DFT results

tetragonal Ga2GeSe in I-42d by PET-OMAD-S (machine-learned potential) => bulk modulus 54 GPa
monoclinic Nb3WMo6 in P21/m, (010)-oriented surface, thickness t = 6.7 Å by HSE12s => density of states within about 0.2 eV of the Fermi level 0.811 states/eV per atom